layered hexagonal (held flat) AlN with Zn on 8.33% of the cation sites and Ti on 8.33% of the cation sites, clamped to the wurtzite phase's (0001) plane at -3% biaxial strain, one quasi-random Al40Zn4Ti4N48 cell by r2SCAN+rVV10 => average effective coordination number of Al 3.2, mean interatomic distance from Al to its bonded neighbors 1.763 Å, average effective coordination number of Zn 3.0, mean interatomic distance from Zn to its bonded neighbors 1.845 Å, average effective coordination number of Ti 3.5, mean interatomic distance from Ti to its bonded neighbors 1.831 Å
zinc blende AlN with Sr on 8.33% of the cation sites and Ti on 8.33% of the cation sites, stress-free, one quasi-random Al40Sr4Ti4N48 cell by r2SCAN+rVV10 => average effective coordination number of Al 4.0, mean interatomic distance from Al to its bonded neighbors 1.902 Å, average effective coordination number of Ti 3.9, mean interatomic distance from Ti to its bonded neighbors 1.933 Å, average effective coordination number of Sr 4.0, mean interatomic distance from Sr to its bonded neighbors 2.369 Å
nonpolar layered hexagonal AlN with its layers held flat and zinc substituting for 4.17% of the cations and oxygen for 4.17% of the anions, fully relaxed, single Al46Zn2N46O2 SQS by r2SCAN+rVV10 => average effective coordination number of Al 4.7, mean interatomic distance from Al to its bonded neighbors 1.942 Å, average effective coordination number of Zn 4.8, mean interatomic distance from Zn to its bonded neighbors 2.060 Å, average effective coordination number of N 4.7, mean interatomic distance from N to its bonded neighbors 1.945 Å
zinc blende AlN co-doped with 4.17% Mg and 4.17% Ge on the cation sites, fully relaxed, single Al44Mg2Ge2N48 SQS by r2SCAN+rVV10 => average effective coordination number of Al 4.0, mean interatomic distance from Al to its bonded neighbors 1.890 Å, average effective coordination number of Ge 4.0, mean interatomic distance from Ge to its bonded neighbors 1.876 Å, average effective coordination number of Mg 4.0, mean interatomic distance from Mg to its bonded neighbors 2.025 Å
AlN with dual cation substitution by Ca (16.7%) and Hf (16.7%) in the layered-hexagonal (h-BN-type) phase, layers held planar, epitaxially strained to the (0001) plane of the wurtzite phase at -1% biaxial strain, single Al32Ca8Hf8N48 SQS by r2SCAN+rVV10 => average effective coordination number of Al 3.4, mean interatomic distance from Al to its bonded neighbors 1.842 Å, average effective coordination number of Ca 4.4, mean interatomic distance from Ca to its bonded neighbors 2.213 Å, average effective coordination number of Hf 4.2, mean interatomic distance from Hf to its bonded neighbors 2.045 Å
zinc blende AlN with Li on 8.33% of the cation sites and P on 8.33% of the cation sites, stress-free, one quasi-random Al40Li4P4N48 cell by r2SCAN+rVV10 => average effective coordination number of Al 3.8, mean interatomic distance from Al to its bonded neighbors 1.879 Å, average effective coordination number of P 3.7, mean interatomic distance from P to its bonded neighbors 1.671 Å, average effective coordination number of Li 3.8, mean interatomic distance from Li to its bonded neighbors 1.993 Å
monoclinic (P21/c) ZrO2 with Al on 12.5% of the cation sites and compensating vacancies on 3.12% of the O sites, clamped to the polar phase's (001) plane at +2% biaxial strain, in its own lowest orientation, one quasi-random Zr28Al4O62 cell by r2SCAN+rVV10 => average effective coordination number of Al 5.3, mean interatomic distance from Al to its bonded neighbors 1.908 Å, average effective coordination number of Zr 6.4, mean interatomic distance from Zr to its bonded neighbors 2.127 Å, average effective coordination number of O 3.2, mean interatomic distance from O to its bonded neighbors 2.094 Å
AlN with dual cation substitution by In (12.5%) and Gd (12.5%) in the layered-hexagonal (h-BN-type) phase, layers held planar, fully relaxed, single Al36In6Gd6N48 SQS by r2SCAN+rVV10 => average effective coordination number of Al 4.2, mean interatomic distance from Al to its bonded neighbors 1.955 Å, average effective coordination number of Gd 4.7, mean interatomic distance from Gd to its bonded neighbors 2.258 Å, average effective coordination number of In 4.7, mean interatomic distance from In to its bonded neighbors 2.173 Å
polar orthorhombic (Pca21) HfO2 with Al on 12.5% of the cation sites and compensating vacancies on 3.12% of the O sites, clamped to the polar phase's (001) plane at -2% biaxial strain, in its own lowest orientation, one quasi-random Hf28Al4O62 cell by r2SCAN+rVV10 => average effective coordination number of Al 5.0, mean interatomic distance from Al to its bonded neighbors 1.880 Å, average effective coordination number of Hf 6.2, mean interatomic distance from Hf to its bonded neighbors 2.110 Å, average effective coordination number of O 3.1, mean interatomic distance from O to its bonded neighbors 2.075 Å
Al0.67Sc0.33N with dual cation substitution by Ca (8.33%) and Si (8.33%) in the layered-hexagonal (h-BN-type) phase, layers held planar, fully relaxed, single Al24Sc16Si4Ca4N48 SQS by r2SCAN+rVV10 => average effective coordination number of Al 4.4, mean interatomic distance from Al to its bonded neighbors 1.981 Å, average effective coordination number of Sc 4.7, mean interatomic distance from Sc to its bonded neighbors 2.117 Å, average effective coordination number of Si 4.0, mean interatomic distance from Si to its bonded neighbors 1.823 Å
zinc blende AlN with In on 8.33% of the cation sites and Y on 8.33% of the cation sites, stress-free, one quasi-random Al40In4Y4N48 cell by r2SCAN+rVV10 => average effective coordination number of Al 4.0, mean interatomic distance from Al to its bonded neighbors 1.904 Å, average effective coordination number of Y 4.0, mean interatomic distance from Y to its bonded neighbors 2.190 Å, average effective coordination number of In 4.0, mean interatomic distance from In to its bonded neighbors 2.131 Å